Q: What does HSE06 ΔSCF on r2SCAN+rVV10 geometries give for a C atom (in C7H11HfN; bonded to 3 H and N; one of 2 alike) of the adsorbed product of the step O-Hf(C5H5)(NMe2)2* + H → O-Hf(C5H5)(NMe2)* + HNMe2 (earlier: HfCp(NMe2)3 binds at O-H and loses NMe2 as HNMe2) on α-cristobalite SiO2(101) with 4.9 single silanols per nm² (coverage 0.61 per nm²) (remark: its lab check passed, but had no case like this; the product may have lower forms)?
A: The C 1s BE (vs. E_vac of the adsorbate-free surface, one-point calibration to experiment) is 290.45 eV.